Calculated properties

formula & space group & system & functional & remark & result \\
\hline
Au1 Pt1 Ti1 & I4mm, no. 107 & - & SevenNet-0 (machine-learned potential) & - & arithmetic mean of the Voigt and Reuss shear moduli 24.69 GPa; Hill Young's modulus E$_H$ 70.38 GPa; elastic constant C$_{11}$ 178.0 GPa; elastic constant C$_{12}$ 172.7 GPa; elastic constant C$_{13}$ 123.6 GPa; elastic constant C$_{33}$ 214.1 GPa \\
In1 Pd3 Zn2 & P4/mmm, no. 123 & [100] axis strained uniaxially by -3.6% & DFT-PBEsol & - & atomic volume 14.8 Å³/atom \\
Pb1 Pt2 Y1 & P6$_3$/mmc, no. 194 & - & AM05 & doubtful: it includes the strain energy of another functional's geometry & formation energy from the elements -0.74 eV/atom \\
C1 Cl3 F3 Ge1 & C2/m, no. 12 & - & r²SCAN+D3(BJ) & - & atomic volume 21.7 Å³/atom \\
Cr1 Ru3 & Pmmn, no. 59 & - & DFT-HSE06 & - & Debye temperature from elastic wave velocities 574.0 K \\
Hf2 O1 Zr1 & Cc, no. 9 & - & MACE-MPA-0 (machine-learned potential) & - & min. optical phonon freq. at Γ (imag. as negative) 72.08 cm-1 \\
La1 Na2 S1 Sb1 Te3 & Pm, no. 6 & - & r²SCAN+D3(BJ)+SOC & - & reciprocal of the direction-averaged inverse hole effective mass 0.523 m₀ \\
Cd2 Se1 Te3 Zn2 & Amm2, no. 38 & - & HSEsol & doubtful: it includes the strain energy of another functional's geometry & energy relative to the Fmm2 ordering 7.486 meV atom⁻¹ \\
SrMgPF & P4/nmm & - & DFT (LDA) & - & atomic volume 18.7 Å³/atom \\
Al2NP & R3m & -0.8% biaxial strain in the (10-10) plane & PBEsol+D3 & - & calculated VBM–CBM gap 0.00 eV \\
Cl1 Fe1 Mo1 O4 & P4/nmm, no. 129 & - & r²SCAN+rVV10 & - & formation energy from the elements -1.81 eV/atom \\
B1 In3 N2 P2 & P3m1, no. 156 & at 1.5 gigapascals & AM05 & - & atomic volume 16.9 Å³/atom \\
Cs1 La1 O6 Rb1 Ru1 & F$\bar{4}$3m, no. 216 & - & PBEsol+DMFT & - & largest long-lived d-shell local moment in the paramagnetic state 0.509 μ_B; largest instantaneous d-shell magnetic moment 1.763 μ_B; QP mass enhancement 1.256 \\
ordered Mg$_{0.5}$Cd$_{0.5}$S & P4/mmm, no. 123 & - & DFT-PBEsol & - & arithmetic mean of the Voigt and Reuss shear moduli 44.31 GPa; Hill Young's modulus E$_H$ 112.8 GPa; elastic constant C$_{11}$ 141.5 GPa; elastic constant C$_{12}$ 56.53 GPa; elastic constant C$_{13}$ 49.71 GPa; elastic constant C$_{33}$ 147.8 GPa \\
Ge2HgS2Te & P-3m1 & at 4.5 GPa & DFT-r2SCAN & - & unit-cell parameter a 3.931 angstrom; c-axis lattice parameter 9.415 angstrom; D$_{calc}$ 7.085 g/cm^3; mean NN distance 2.707 angstrom; shortest S–neighbor distance in the first coordination shell 2.651 angstrom; maximum distance from S to its first-shell neighbors 2.758 angstrom \\
Cd2 Fe1 Se1 Te2 & C2/m, no. 12 & in the FeGe$_2$SeTe$_2$ lattice & DFT-HSE06 & - & calculated VBM–CBM gap 0.00 eV \\
Bi1 Li3 O4 & I$\bar{4}$3m, no. 217 & - & DFT-r2SCAN & - & atomic volume 10.2 Å³/atom \\
Au1 Bi2 Cu1 Te6 & Cm, no. 8 & [001] axis strained uniaxially by +2.4% & DFT-PBEsol & - & elastic strain energy 2.325 meV atom⁻¹; tension-positive uniaxial stress 0.956 GPa \\
MgLa2CrO6 & R-3 & +1.6% biaxial strain in the (0001) plane & DFT-r2SCAN & - & net magnetization 0.20 μB/atom \\
C$_6$H$_6$In$_2$F$_2$S$_4$ & P$\bar{1}$, no. 2 & at 1 gigapascals & r²SCAN+D3(BJ) & doubtful & reciprocal of the direction-averaged inverse hole effective mass 3.393 m₀ \\
ordered GaTe$_{0.5}$S$_{0.5}$ & P$\bar{3}$m1, no. 164 & [1$\bar{1}$00] axis strained uniaxially by -0.8% & MACE-MPA-0+D3(BJ) (machine-learned potential) & - & atomic volume 25.9 Å³/atom \\
Na4TeO5 & I4 & +1% biaxial strain in the (110) plane & DFT-r2SCAN & - & m$_e$* 0.50 m₀ \\
Co3 Cu1 Ti8 & C222, no. 21 & - & DFT-PBEsol & - & N(E) within ~0.4 eV of E$_F$ 1.447 states/eV per atom \\
BaZnO$_2$ (barium zinc oxide) & P4/nmm, no. 129 & - & DFT-HSE06 & - & calculated direct band gap 4.301 eV \\